According to revPBE, NaCl-type ClCu has an elastic constant C11 of 42.04 GPa, an elastic constant C12 of 50.71 GPa and an elastic constant C44 of 10.21 GPa.
At the BLYP level, AlLa2O6Sc (R-3, #148) ((0001)-plane biaxial strain: +1.6%, cell clamped out of plane) shows a calculated band gap of 4.20 eV.